Simulation summary

Compound  Symmetry  Case  Functional  Result
orthorhombic HfIrCoIn  Imm2, orthorhombic  -  HISS  average DOS within approximately ±0.4 eV of the Fermi level 0.261 states/eV per atom; near-EF spin polarization 62.09 %; maximum local spin moment 1.707 μ_B
Al2B2P3As  P3m1  (11-20) surface, 3.5 Å film  HSE06  CBM depth below vacuum 3.98 eV
tetragonal Co4Cu  I4/mmm, tetragonal  neutral vacancy on the Co sublattice (next to 12 Co), 25-atom supercell  r²SCAN  average outward relaxation of the first-neighbor shell around the defect -0.036 Å; largest displacement magnitude among host-lattice atoms 0.063 Å
monoclinic Cu4Zn2Ge2SeS3Te4  Cm, monoclinic  -  HSE06  computed VBM–CBM gap 0.43 eV